Computed values

At the r²SCAN level, Li2SSe2TeTl2 (space group P1) shows a conduction-band effective mass of 0.21 mₑ.